Computed values

Task: estimate the r2SCAN+U result for KNi4O8 (P2/m).
Answer: magnetic moment 0.08 μB/atom

Task: estimate the r²SCAN result for CsAgC₂ (P4₂/mmc).
Answer: magnetic moment 0.00 μB/atom

Task: estimate the r2SCAN+rVV10 result for LaRhTe (F-43m).
Answer: magnetic moment 0.00 μB/atom

Task: estimate the GGA-PBE result for SiC (Imm2).
Answer: magnetic moment 0.00 μB/atom

Q: What does GGA-PBE give for Mn₅Fe₃As₄ (P-42m)?
A: The magnetic moment is 0.00 μB/atom.

Task: estimate the r²SCAN result for U₂WC₃ (R-3m).
Answer: magnetic moment 0.00 μB/atom

Q: What does r²SCAN give for MnCoRhP (P4/nmm)?
A: The magnetic moment is 1.50 μB/atom.

Q: What does r²SCAN give for TiNiAs (P6₃mc)?
A: The magnetic moment is 0.00 μB/atom.